Computed values

KHfO$_3$ (C2/m)
functional: r2SCAN meta-GGA
calculated direct band gap: 4.276 eV

CdSn$_2$O$_5$ (Cmcm)
functional: SCAN+rVV10
calculated direct band gap: 1.202 eV

SrCaNI (P6$_3$mc)
functional: r2SCANh
calculated direct band gap: 3.236 eV

MgHg$_3$SeTe$_3$ (R3m), fixed CdHg$_3$SeTe$_3$ cell
functional: B3PW91
calculated direct band gap: 0.945 eV